{"compound": "Ni14AlGe", "space_group": "P4/mmm", "method": "r²SCAN", "plasma frequency [eV]": 4.12, "root-mean-square Fermi velocity [×10⁵ m/s]": 2.48, "ρ_0λ product [×10⁻¹⁶ Ω m²]": 10.2, "ω_p,min [eV]": 3.71, "ω_p,max [eV]": 4.32, "product of resistivity and electron mean free path along the most favourable axis [×10⁻¹⁶ Ω m²]": 9.58}
{"compound": "IrPd2Sn4", "space_group": "R-3m", "method": "r²SCAN", "plasma frequency [eV]": 6.03, "root-mean-square Fermi velocity [×10⁵ m/s]": 9.45, "ρ_0λ product [×10⁻¹⁶ Ω m²]": 13.0, "ω_p,min [eV]": 4.23, "ω_p,max [eV]": 6.75, "product of resistivity and electron mean free path along the most favourable axis [×10⁻¹⁶ Ω m²]": 10.4}
{"compound": "orthorhombic ScMn5Al7 intermetallic", "space_group": "Imm2, no. 44", "method": "r²SCAN", "plasma frequency [eV]": 1.55, "root-mean-square Fermi velocity [×10⁵ m/s]": 1.63, "ρ_0λ product [×10⁻¹⁶ Ω m²]": 37.3, "ω_p,min [eV]": 1.34, "ω_p,max [eV]": 1.69, "product of resistivity and electron mean free path along the most favourable axis [×10⁻¹⁶ Ω m²]": 30.3}
{"compound": "tetragonal Zr4GaSi (zirconium gallium silicide)", "space_group": "P4/mcc, no. 124", "method": "r²SCAN", "plasma frequency [eV]": 3.56, "root-mean-square Fermi velocity [×10⁵ m/s]": 3.63, "ρ_0λ product [×10⁻¹⁶ Ω m²]": 14.9, "ω_p,min [eV]": 3.23, "ω_p,max [eV]": 4.13, "product of resistivity and electron mean free path along the most favourable axis [×10⁻¹⁶ Ω m²]": 12.1}
{"compound": "tetragonal TmCr4Al8 intermetallic", "space_group": "I4/mmm, no. 139", "method": "r²SCAN", "plasma frequency [eV]": 2.17, "root-mean-square Fermi velocity [×10⁵ m/s]": 3.21, "ρ_0λ product [×10⁻¹⁶ Ω m²]": 35.6, "ω_p,min [eV]": 1.56, "ω_p,max [eV]": 2.42, "product of resistivity and electron mean free path along the most favourable axis [×10⁻¹⁶ Ω m²]": 29.3}
{"compound": "SrCaAu4Zn2", "space_group": "R-3m", "method": "r²SCAN", "plasma frequency [eV]": 5.97, "root-mean-square Fermi velocity [×10⁵ m/s]": 9.10, "ρ_0λ product [×10⁻¹⁶ Ω m²]": 13.7, "ω_p,min [eV]": 3.41, "ω_p,max [eV]": 6.90, "product of resistivity and electron mean free path along the most favourable axis [×10⁻¹⁶ Ω m²]": 10.6}
{"compound": "orthorhombic Ca2MgZn5 intermetallic", "space_group": "Cmcm, no. 63", "method": "r²SCAN", "plasma frequency [eV]": 4.41, "root-mean-square Fermi velocity [×10⁵ m/s]": 5.66, "ρ_0λ product [×10⁻¹⁶ Ω m²]": 15.5, "ω_p,min [eV]": 3.48, "ω_p,max [eV]": 5.16, "product of resistivity and electron mean free path along the most favourable axis [×10⁻¹⁶ Ω m²]": 12.1}
{"compound": "Sc4CuZn2Ga", "space_group": "R-3m", "method": "r²SCAN", "plasma frequency [eV]": 3.91, "root-mean-square Fermi velocity [×10⁵ m/s]": 4.01, "ρ_0λ product [×10⁻¹⁶ Ω m²]": 13.7, "ω_p,min [eV]": 3.89, "ω_p,max [eV]": 3.94, "product of resistivity and electron mean free path along the most favourable axis [×10⁻¹⁶ Ω m²]": 13.6}
{"compound": "Ca5Au4Ga", "space_group": "P4/mmm", "method": "r²SCAN", "plasma frequency [eV]": 5.81, "root-mean-square Fermi velocity [×10⁵ m/s]": 7.50, "ρ_0λ product [×10⁻¹⁶ Ω m²]": 12.0, "ω_p,min [eV]": 4.91, "ω_p,max [eV]": 6.21, "product of resistivity and electron mean free path along the most favourable axis [×10⁻¹⁶ Ω m²]": 10.2}
{"compound": "Sr2RhPt3As4", "space_group": "P-4m2", "method": "r²SCAN", "plasma frequency [eV]": 4.02, "root-mean-square Fermi velocity [×10⁵ m/s]": 4.56, "ρ_0λ product [×10⁻¹⁶ Ω m²]": 15.6, "ω_p,min [eV]": 2.42, "ω_p,max [eV]": 4.61, "product of resistivity and electron mean free path along the most favourable axis [×10⁻¹⁶ Ω m²]": 11.5}
{"compound": "tetragonal CaPt2ZnAl intermetallic", "space_group": "I-4m2, no. 119", "method": "r²SCAN", "plasma frequency [eV]": 5.87, "root-mean-square Fermi velocity [×10⁵ m/s]": 8.47, "ρ_0λ product [×10⁻¹⁶ Ω m²]": 12.6, "ω_p,min [eV]": 5.83, "ω_p,max [eV]": 5.95, "product of resistivity and electron mean free path along the most favourable axis [×10⁻¹⁶ Ω m²]": 12.4}
{"compound": "rhombohedral Sc2SeBr2", "space_group": "R-3m, no. 166", "method": "r2SCAN+rVV10", "plasma frequency [eV]": 3.11, "root-mean-square Fermi velocity [×10⁵ m/s]": 4.24, "ρ_0λ product [×10⁻¹⁶ Ω m²]": 24.5, "ω_p,min [eV]": 0.34, "ω_p,max [eV]": 3.81, "product of resistivity and electron mean free path along the most favourable axis [×10⁻¹⁶ Ω m²]": 16.4}
{"compound": "hexagonal La3TiAs5 (lanthanum titanium arsenide)", "space_group": "P6_3/mcm, no. 193", "method": "r²SCAN", "plasma frequency [eV]": 3.31, "root-mean-square Fermi velocity [×10⁵ m/s]": 6.59, "ρ_0λ product [×10⁻¹⁶ Ω m²]": 34.7, "ω_p,min [eV]": 1.75, "ω_p,max [eV]": 5.18, "product of resistivity and electron mean free path along the most favourable axis [×10⁻¹⁶ Ω m²]": 17.1}
{"compound": "orthorhombic Ca2RuZn2 intermetallic", "space_group": "Immm, no. 71", "method": "r²SCAN", "plasma frequency [eV]": 4.34, "root-mean-square Fermi velocity [×10⁵ m/s]": 5.40, "ρ_0λ product [×10⁻¹⁶ Ω m²]": 14.8, "ω_p,min [eV]": 2.66, "ω_p,max [eV]": 6.01, "product of resistivity and electron mean free path along the most favourable axis [×10⁻¹⁶ Ω m²]": 8.19}
{"compound": "monoclinic CaAu8In2 intermetallic", "space_group": "C2/m, no. 12", "method": "r²SCAN", "plasma frequency [eV]": 5.60, "root-mean-square Fermi velocity [×10⁵ m/s]": 9.59, "ρ_0λ product [×10⁻¹⁶ Ω m²]": 15.8, "ω_p,min [eV]": 4.98, "ω_p,max [eV]": 5.99, "product of resistivity and electron mean free path along the most favourable axis [×10⁻¹⁶ Ω m²]": 13.7}
{"compound": "monoclinic BaNi2 intermetallic", "space_group": "P2_1/m, no. 11", "method": "r2SCAN+rVV10", "plasma frequency [eV]": 2.47, "root-mean-square Fermi velocity [×10⁵ m/s]": 2.76, "ρ_0λ product [×10⁻¹⁶ Ω m²]": 25.4, "ω_p,min [eV]": 1.52, "ω_p,max [eV]": 2.87, "product of resistivity and electron mean free path along the most favourable axis [×10⁻¹⁶ Ω m²]": 18.5}
{"compound": "Ca2Au3In4Si2", "space_group": "Cmmm", "method": "r²SCAN", "plasma frequency [eV]": 5.38, "root-mean-square Fermi velocity [×10⁵ m/s]": 8.51, "ρ_0λ product [×10⁻¹⁶ Ω m²]": 15.0, "ω_p,min [eV]": 4.10, "ω_p,max [eV]": 6.23, "product of resistivity and electron mean free path along the most favourable axis [×10⁻¹⁶ Ω m²]": 11.4}
{"compound": "VRhIr4", "space_group": "Cmmm", "method": "r²SCAN", "plasma frequency [eV]": 5.72, "root-mean-square Fermi velocity [×10⁵ m/s]": 5.23, "ρ_0λ product [×10⁻¹⁶ Ω m²]": 8.72, "ω_p,min [eV]": 4.48, "ω_p,max [eV]": 6.63, "product of resistivity and electron mean free path along the most favourable axis [×10⁻¹⁶ Ω m²]": 6.70}
{"compound": "orthorhombic HfTa2B4 (hafnium tantalum boride)", "space_group": "Immm, no. 71", "method": "r²SCAN", "plasma frequency [eV]": 4.10, "root-mean-square Fermi velocity [×10⁵ m/s]": 7.32, "ρ_0λ product [×10⁻¹⁶ Ω m²]": 23.0, "ω_p,min [eV]": 3.88, "ω_p,max [eV]": 4.38, "product of resistivity and electron mean free path along the most favourable axis [×10⁻¹⁶ Ω m²]": 19.5}
{"compound": "tetragonal PdAu4Zn5 intermetallic", "space_group": "P4/mmm, no. 123", "method": "r²SCAN", "plasma frequency [eV]": 8.42, "root-mean-square Fermi velocity [×10⁵ m/s]": 12.7, "ρ_0λ product [×10⁻¹⁶ Ω m²]": 8.98, "ω_p,min [eV]": 7.62, "ω_p,max [eV]": 8.80, "product of resistivity and electron mean free path along the most favourable axis [×10⁻¹⁶ Ω m²]": 8.29}
{"compound": "hexagonal Sr2Mg6In3 intermetallic", "space_group": "P-62m, no. 189", "method": "r²SCAN", "plasma frequency [eV]": 3.55, "root-mean-square Fermi velocity [×10⁵ m/s]": 5.10, "ρ_0λ product [×10⁻¹⁶ Ω m²]": 21.1, "ω_p,min [eV]": 2.73, "ω_p,max [eV]": 4.79, "product of resistivity and electron mean free path along the most favourable axis [×10⁻¹⁶ Ω m²]": 12.0}
{"compound": "orthorhombic Pd4PtZn3 intermetallic", "space_group": "Pmmm, no. 47", "method": "r²SCAN", "plasma frequency [eV]": 5.27, "root-mean-square Fermi velocity [×10⁵ m/s]": 7.21, "ρ_0λ product [×10⁻¹⁶ Ω m²]": 13.3, "ω_p,min [eV]": 4.68, "ω_p,max [eV]": 6.04, "product of resistivity and electron mean free path along the most favourable axis [×10⁻¹⁶ Ω m²]": 10.6}
{"compound": "tetragonal MgNiZn2 intermetallic", "space_group": "I4/mmm, no. 139", "method": "r²SCAN", "plasma frequency [eV]": 6.13, "root-mean-square Fermi velocity [×10⁵ m/s]": 8.89, "ρ_0λ product [×10⁻¹⁶ Ω m²]": 12.0, "ω_p,min [eV]": 4.54, "ω_p,max [eV]": 6.79, "product of resistivity and electron mean free path along the most favourable axis [×10⁻¹⁶ Ω m²]": 10.4}
{"compound": "Ca2CoRh4B4", "space_group": "Fmmm", "method": "r²SCAN", "plasma frequency [eV]": 3.30, "root-mean-square Fermi velocity [×10⁵ m/s]": 3.97, "ρ_0λ product [×10⁻¹⁶ Ω m²]": 19.7, "ω_p,min [eV]": 2.29, "ω_p,max [eV]": 4.14, "product of resistivity and electron mean free path along the most favourable axis [×10⁻¹⁶ Ω m²]": 13.3}
{"compound": "Ag3Zn2Ga4", "space_group": "P3m1", "method": "r²SCAN", "plasma frequency [eV]": 7.15, "root-mean-square Fermi velocity [×10⁵ m/s]": 11.2, "ρ_0λ product [×10⁻¹⁶ Ω m²]": 11.6, "ω_p,min [eV]": 6.42, "ω_p,max [eV]": 7.50, "product of resistivity and electron mean free path along the most favourable axis [×10⁻¹⁶ Ω m²]": 10.5}
{"compound": "tetragonal Y4PTe3", "space_group": "I4/mmm, no. 139", "method": "r2SCAN+rVV10", "plasma frequency [eV]": 4.39, "root-mean-square Fermi velocity [×10⁵ m/s]": 7.28, "ρ_0λ product [×10⁻¹⁶ Ω m²]": 19.4, "ω_p,min [eV]": 2.42, "ω_p,max [eV]": 5.10, "product of resistivity and electron mean free path along the most favourable axis [×10⁻¹⁶ Ω m²]": 14.7}
{"compound": "tetragonal Nb2RhPt intermetallic", "space_group": "I4/mmm, no. 139", "method": "r²SCAN", "plasma frequency [eV]": 7.10, "root-mean-square Fermi velocity [×10⁵ m/s]": 6.49, "ρ_0λ product [×10⁻¹⁶ Ω m²]": 6.82, "ω_p,min [eV]": 6.97, "ω_p,max [eV]": 7.36, "product of resistivity and electron mean free path along the most favourable axis [×10⁻¹⁶ Ω m²]": 6.70}
{"compound": "YMg3Zn8", "space_group": "R3m", "method": "r²SCAN", "plasma frequency [eV]": 4.41, "root-mean-square Fermi velocity [×10⁵ m/s]": 6.50, "ρ_0λ product [×10⁻¹⁶ Ω m²]": 18.2, "ω_p,min [eV]": 4.14, "ω_p,max [eV]": 4.54, "product of resistivity and electron mean free path along the most favourable axis [×10⁻¹⁶ Ω m²]": 17.0}
{"compound": "hexagonal Ce3MnBi5 intermetallic", "space_group": "P6_3/mcm, no. 193", "method": "r2SCAN+rVV10", "plasma frequency [eV]": 3.03, "root-mean-square Fermi velocity [×10⁵ m/s]": 4.14, "ρ_0λ product [×10⁻¹⁶ Ω m²]": 29.0, "ω_p,min [eV]": 2.11, "ω_p,max [eV]": 4.32, "product of resistivity and electron mean free path along the most favourable axis [×10⁻¹⁶ Ω m²]": 17.1}
{"compound": "YSc2Ag3", "space_group": "P4/mmm", "method": "r²SCAN", "plasma frequency [eV]": 4.73, "root-mean-square Fermi velocity [×10⁵ m/s]": 5.23, "ρ_0λ product [×10⁻¹⁶ Ω m²]": 12.2, "ω_p,min [eV]": 4.02, "ω_p,max [eV]": 5.05, "product of resistivity and electron mean free path along the most favourable axis [×10⁻¹⁶ Ω m²]": 10.5}
{"compound": "monoclinic NbMoTe4 (niobium molybdenum telluride)", "space_group": "Pm, no. 6", "method": "r2SCAN+rVV10", "plasma frequency [eV]": 0.58, "root-mean-square Fermi velocity [×10⁵ m/s]": 1.69, "ρ_0λ product [×10⁻¹⁶ Ω m²]": 276, "ω_p,min [eV]": 0.48, "ω_p,max [eV]": 0.64, "product of resistivity and electron mean free path along the most favourable axis [×10⁻¹⁶ Ω m²]": 215}
{"compound": "tetragonal Sc2Au6Zn intermetallic", "space_group": "P4_2/mnm, no. 136", "method": "r²SCAN", "plasma frequency [eV]": 4.01, "root-mean-square Fermi velocity [×10⁵ m/s]": 5.58, "ρ_0λ product [×10⁻¹⁶ Ω m²]": 18.4, "ω_p,min [eV]": 3.77, "ω_p,max [eV]": 4.45, "product of resistivity and electron mean free path along the most favourable axis [×10⁻¹⁶ Ω m²]": 16.3}